DFT results

Task: estimate the HSE06@PBE result for Ga8P7Sb (Cm, no. 8) (+3% strain applied along the [010] axis).
Answer: computed band gap 0.98 eV